DFT results

crystal	symmetry	theory	bulk modulus [GPa]
Ba4As3	I-43d, No. 220	DFT (r2SCAN)	33
Pd2V	Immm, No. 71	DFT (r2SCAN)	178
ordered Mg0.25Zn0.75O	Pmn21, No. 31	DFT (r2SCAN)	144
Ni3BaSi2	P63/mmc, No. 194	DFT (r2SCAN)	99
NiCaTeO6	P312, No. 149	r²SCAN+U	119
In2MgGeN4	I-42m, No. 121	DFT (r2SCAN)	149
perovskite HfCaS3	-	DFT (r2SCAN)	78
RbLiTe	P4/nmm	DFT (r2SCAN)	19
Mg7Hf2Ni2	Cmmm	DFT (r2SCAN)	58
ZnLa2BaO5	I4/mcm, No. 140	r²SCAN+rVV10	122
GaTi3N	Cmcm, No. 63	DFT (r2SCAN)	167
La3SbSe2	Immm, No. 71	DFT (r2SCAN)	65
Ir4BiBa5O18	P1, No. 1	DFT (r2SCAN)	34
Pb31GeSe32	R3m, No. 160	DFT (LDA)	56
Sc5Si2Sb2	Cmce	r²SCAN+rVV10	82
Hf2CN4	P-3m1, No. 164	DFT (r2SCAN)	179
Th3Ni	Cmcm	r²SCAN+rVV10	71
K2Cu5Te5	Cmcm	DFT (r2SCAN)	27
HgBiAs	Pmn21	r²SCAN+rVV10	41
WBSe	R-3m	r²SCAN+rVV10	84
Rh15Mn16WSi16	Cm, No. 8	DFT (r2SCAN)	153
Sn2Te2Se	R-3m, No. 166	DFT (LDA)	50
CoNiO3	P-1, No. 2	r²SCAN+U	207
Bi2OS2	C2/m, No. 12	r²SCAN+D4	30
Sb2AsTe	R-3m, No. 166	r²SCAN+rVV10	66
NbS	P-6m2, No. 187	r²SCAN+rVV10	194
BeNi3Ti2	P63/mmc, No. 194	DFT (r2SCAN)	181
CdAgZr2	P4mm, No. 99	DFT (r2SCAN)	94
Sr2ScSbO6	P21/c	r²SCAN+rVV10	163
La5Zr3N8	R-3m	DFT (r2SCAN)	172
NaCaFeReO6	P21	DFT (r2SCAN)	152
SrGaAlS4	Fddd	DFT (r2SCAN)	43